Calculated properties

Calculations on Pt2FeCr [P4/mmm, No. 123] with PBEsol yield a density of 15.36 g/cm³, a mean distance to the nearest neighbour of 2.662 Å, a lattice constant a of 3.799 Å, a lattice constant c of 3.730 Å and a mean distance from the Cr site to its 12 nearest neighbours of 2.670 Å.
With PBEsol, we obtain for ordered Sn0.25Si0.75O2 [Immm, No. 71] a density of 5.113 g/cm³, a mean distance to the nearest neighbour of 1.790 Å, a lattice constant a of 6.120 Å, a lattice constant b of 6.248 Å and a lattice constant c of 11.24 Å.
Calculations on rock-salt HfN [Fm-3m] (+3% biaxial strain in the (001) plane) with r2SCAN yield a density of 13.29 g/cm³, a mean distance to the nearest neighbour of 2.227 Å, a shortest distance from Hf to its first shell of neighbours of 2.227 Å, a longest distance from Hf to its first shell of neighbours of 2.323 Å and a strain normal to the (001) plane of -1.252 %. As measured, unstrained HfN (cubic, Fm-3m) has a density of 13.84 g/cm³ (theoretical).
Calculations on TaSTe [P-6m2] with PBE+D3(BJ) yield a density of 8.794 g/cm³, a mean distance to the nearest neighbour of 2.639 Å, a lattice constant a of 3.375 Å, a lattice constant c of 13.04 Å and a mean distance from the Ta site to its 6 nearest neighbours of 2.639 Å.